First-principles data

Task: estimate the OFR2 result for a neutral C vacancy (next to 6 Zr) in Zr3NbGa2C2 in P3m1 (32-atom cell, from the pure elements) (remark: doubtful: it includes the strain energy of another functional's geometry).
Answer: formation energy 3.2 eV

Q: What does r2SCAN give for an Ag dopant on an Al site (AgAl) in AlB2 in P6/mmm (1 out of 24)?
A: The lattice constant a is 3.002 Å, the cell parameter along the c axis is 3.281 Å, the mean distance between the dopant and its 12 nearest neighbours is 2.459 Å and the relative variation of the volume per atom is 0.956 %.